Calculated properties

1. Ti4Si5Ge3 (Cm): DFT-LDA (remark: doubtful: it includes the strain energy of another functional's geometry) energy of mixing from TiSi2 and TiGe2 in the Cmcm structure 16.39 meV/atom